First-principles data

Ca2MgS3 (Immm), (001) surface, 11.6 Å film by rMS-RPBEl (remark: doubtful: it includes the strain energy of another functional's geometry) => E_surf 0.81 J m-2
ordered Ga₀.₅Al₀.₅P (P2₁/m), (001) slab, 19.3 Å film by HISS (remark: doubtful: it includes the strain energy of another functional's geometry) => E_surf 0.52 J m-2
Ni2CuIn2 (P-3m1), (10-10) surface, 7.1 Å film by LDA (remark: doubtful: it includes the strain energy of another functional's geometry) => E_surf 1.78 J m-2
ordered InP₀.₂As₀.₂Sb₀.₆ (Imm2), (010) slab, 4.5 Å film by PET-OMAD-S (machine-learned potential) => E_surf 0.41 J m-2
Pd3CuGa2 (P4/mmm), (110) surface, 8.9 Å film by TM (remark: doubtful: it includes the strain energy of another functional's geometry) => E_surf 1.39 J m-2
AlScGe (Cmcm), (010) slab, 19.6 Å film by LDA (remark: doubtful: it includes the strain energy of another functional's geometry) => E_surf 1.48 J m-2
Sn₂IrRhCa (P4/nmm), (100) slab, 4.4 Å film by LDA (remark: doubtful: it includes the strain energy of another functional's geometry) => E_surf 1.13 J m-2
SnNi₂BaSb (P4/nmm), (100) slab, 4.5 Å film by r2SCAN+rVV10 => E_surf 0.88 J m-2
Ta2W9Mo (P-3m1), (10-10) surface, 3.9 Å film by HSE06 (remark: doubtful: it includes the strain energy of another functional's geometry) => E_surf 3.68 J m-2
Cd₂MgS₃ (Cmc2₁), (010) slab, 10.6 Å film by r2SCAN+rVV10+SOC (remark: doubtful: it includes the strain energy of another functional's geometry) => E_surf 0.59 J m-2
Pt₇Rh₃ (C2/m), (100) slab, 20.6 Å film by PET-MAD-S 1.6 (machine-learned potential) => E_surf 2.24 J m-2
InCsBr₃ (R-3), (10-10) slab, 4.7 Å film by PBEsol => E_surf 0.13 J m-2
Nb₂TiSi₂ (P4/mbm), (101) slab, 9.2 Å film by PBEsol => E_surf 2.89 J m-2
ZnCd₂S₂Te (Cm), (010) slab, 8.3 Å film by Stillinger-Weber (force field) => E_surf 0.79 J m-2
Sr2CdAs2 (Cmc21), (100) surface, 6.6 Å film by r2SCAN+D3(BJ)-ATM => E_surf 1.06 J m-2
Cr₄W₃V (P4/mmm), (110) slab, 6.3 Å film by r2SCAN => E_surf 3.57 J m-2